Within PET-OMat-S (machine-learned potential), NbV5 (Cmmm) is found to have a ΔHf of 0.0 eV/atom.

Cs2Hg3Ti2S8 (P-1) was studied in DFT-PBEsol, where its ΔHf equals -0.9 eV/atom.

AgBaBrI5 (P1, no. 1) was studied in PET-OMAD-S (machine-learned potential), where its ΔHf equals -0.9 eV/atom.

ZnSiF6 (Fm-3m) was studied in SevenNet-0 (machine-learned potential), where its ΔHf equals -2.8 eV/atom.

In2Al2SbAs3 (P-4m2) was studied in DFT-PBEsol, where its ΔHf equals -0.2 eV/atom.

Within SevenNet-l3i5+D3(BJ) (machine-learned potential), BaSrCa2Sn2 (Pmn21) is found to have a ΔHf of -0.7 eV/atom.

C2HfNTi2 (P3m1, no. 156) was studied in PET-OMat-S (machine-learned potential), where its ΔHf equals -1.2 eV/atom.

Within mBEEF, Mg2PdZr (P4/mmm, no. 123) is found to have a ΔHf of -0.4 eV/atom.

SiYZn (I41md, no. 109) was studied in r2SCAN+D3(BJ)-ATM+SOC, where its ΔHf equals -0.7 eV/atom.

Within DFT-PBEsol, Zn3CoN (P4/mmm) is found to have a ΔHf of 0.2 eV/atom.

Within MS2, GaMgPt6 (P4/mmm, no. 123) is found to have a ΔHf of -0.5 eV/atom.

PtSe (R3m, no. 160) was studied in optB88-vdW, where its ΔHf equals -0.1 eV/atom.

Within hybrid DFT (HSE06), ordered In0.75Ga0.25Bi (P-43m, no. 215) (remark: doubtful: it includes the strain energy of another functional's geometry) is found to have a ΔHf of -0.1 eV/atom.

Within RPA@r2SCAN, Hf2SiP3 (P-4m2) (remark: doubtful: it includes the strain energy of another functional's geometry) is found to have a ΔHf of -0.9 eV/atom.

ordered Bi2S2.5Te0.5 (C2/m, no. 12) was studied in DFT-PBEsol, where its ΔHf equals -0.3 eV/atom.

Within r2SCAN+SOC, Sc4IrPd3 (P4/mmm) is found to have a ΔHf of -1.0 eV/atom.

Within DFT (r2SCAN), AgPdY2 (Fm-3m, no. 225) is found to have a ΔHf of -0.6 eV/atom.

Within DFT-PBEsol, Zn2InPN4 (I-4) is found to have a ΔHf of -0.4 eV/atom.

KSbTe2 (P4mm, no. 99) was studied in SCAN (remark: doubtful: it includes the strain energy of another functional's geometry), where its ΔHf equals -0.5 eV/atom.

Within optB88-vdW, Na5LiTePo2 (Imm2) is found to have a ΔHf of -0.9 eV/atom.

Within DFT-PBEsol, NbRuTaV (P4mm, no. 99) is found to have a ΔHf of -0.2 eV/atom.

Ag2AlGaS4 (I-4, no. 82) was studied in DFT (LDA), where its ΔHf equals -0.7 eV/atom.

Within GAM, AgRbS (P63/mmc, no. 194) is found to have a ΔHf of -0.5 eV/atom.

Within PET-MAD-S 1.6 (machine-learned potential), CdMg2Se4Zn (R3m, no. 160) is found to have a ΔHf of -1.1 eV/atom.

ScPdAg4 (F-43m) was studied in r2SCAN+SOC, where its ΔHf equals -0.1 eV/atom.

Within DFT (r2SCAN), IrRhAl2 (Fm-3m) is found to have a ΔHf of -1.1 eV/atom.

CNRuTi (P-3m1, no. 164) was studied in PET-MAD-S 1.6 (machine-learned potential), where its ΔHf equals -0.3 eV/atom.

AuPSe4 (P-1) was studied in r2SCAN+D3(BJ), where its ΔHf equals -0.1 eV/atom.

Within hybrid DFT (HSE06), Al5Rh3Ru2 (P4/mmm, no. 123) (remark: doubtful: it includes the strain energy of another functional's geometry) is found to have a ΔHf of -1.2 eV/atom.

Bi3In8P5 (I-4m2, no. 119) was studied in DFT (LDA) (remark: doubtful: it includes the strain energy of another functional's geometry), where its ΔHf equals 0.0 eV/atom.

N5Nb2Ta2V (P-6m2, no. 187) was studied in SCAN (remark: doubtful: it includes the strain energy of another functional's geometry), where its ΔHf equals -1.3 eV/atom.

Within WC, ZrAuLi2 (Pmm2) is found to have a ΔHf of -0.2 eV/atom.